Calculated properties

Crystal & Case & Theory & Remark & Passivation reaction energy (negative if exothermic) exchanging atoms with trigonal Se and N2 molecules (Fermi level at mid-gap of GaN) [eV] \\
\hline
an N dangling bond (backed by three Ga) with Se in place of the N near the interface of Al2SiO5 on GaN(0001) & 1.2 Å into the GaN from interface 2, the N face, (000-1), of GaN against Al2SiO5 & HISS & one site in one model; includes a wider rearrangement of the stack; not checked against measurements & -1.39 \\